Calculated properties

compound, symmetry, system, functional, remark, result
Sr6InAl, I4/mmm, -, PBEsol, -, average DOS within approximately ±0.2 eV of the Fermi level 0.997 states/eV per atom; modulus of rigidity (Hill average) 11.54 GPa; Hill-averaged Young's modulus 28.59 GPa; stiffness matrix element C11 35.49 GPa; stiffness matrix element C12 7.35 GPa; stiffness matrix element C13 13.77 GPa
Mg4RhPd2Au, R-3m, "(11-20) surface, 8.9 Å film", r2SCAN, -, average DOS within approximately ±0.2 eV of the Fermi level 0.402 states/eV per atom
LaPdGe2Si, I4mm, -, PBEsol, -, average DOS within approximately ±0.2 eV of the Fermi level 0.263 states/eV per atom; modulus of rigidity (Hill average) 47.30 GPa; Hill-averaged Young's modulus 123.5 GPa; stiffness matrix element C11 162.7 GPa; stiffness matrix element C12 77.36 GPa; stiffness matrix element C13 80.88 GPa
Ca2Zn3Ge, Pmc21, "(110) surface, 7.6 Å film", HISS, -, average DOS within approximately ±0.2 eV of the Fermi level 0.439 states/eV per atom
Ca2LaNi, P4mm, "(1 1 0)-oriented surface, d_slab = 5.0 Å", r2SCAN, -, average DOS within approximately ±0.2 eV of the Fermi level 0.992 states/eV per atom
ZrAg5, P4/mmm, -, LDA, -, average DOS within approximately ±0.2 eV of the Fermi level 0.477 states/eV per atom
LaSnSe, P4/nmm, "(1 0 0)-oriented surface, d_slab = 16.7 Å", HSE12, doubtful, average DOS within approximately ±0.2 eV of the Fermi level 0.253 states/eV per atom
RhIn4, P4/mmm, -, HSE06, -, average DOS within approximately ±0.2 eV of the Fermi level 0.448 states/eV per atom
SrCu, R-3m, "(11-20)-oriented surface, d_slab = 6.4 Å", r2SCAN, -, average DOS within approximately ±0.2 eV of the Fermi level 0.580 states/eV per atom
TaNiAl2, -, "thin film exposing the (110) face, ~8 Å thick, indexed on the ordered crystal's axes, outermost Al replaced by Ga", r2SCAN, -, average DOS within approximately ±0.2 eV of the Fermi level 0.494 states/eV per atom
CaRuCuSi2, I-4m2, "(1 0 0)-oriented surface, d_slab = 9.9 Å", r2SCAN+SOC, -, average DOS within approximately ±0.2 eV of the Fermi level 0.481 states/eV per atom
RhAg8, I4/mmm, "(0 0 1)-oriented surface, d_slab = 4.1 Å", PBEsol, doubtful, average DOS within approximately ±0.2 eV of the Fermi level 0.552 states/eV per atom
Mg3La3AuIn2, P-62m, "(10-10)-oriented surface, d_slab = 6.6 Å", PBEsol, doubtful, average DOS within approximately ±0.2 eV of the Fermi level 1.346 states/eV per atom
CoSn, -, "thin film exposing the (10-10) face, ~10 Å thick", HSE06, -, average DOS within approximately ±0.2 eV of the Fermi level 0.488 states/eV per atom
Hf2CoAu, P21/m, "(100) surface, 10.0 Å film", HISS, -, average DOS within approximately ±0.2 eV of the Fermi level 0.672 states/eV per atom
RhCu2Al3, P4/mmm, -, rev-vdW-DF2, -, average DOS within approximately ±0.2 eV of the Fermi level 0.357 states/eV per atom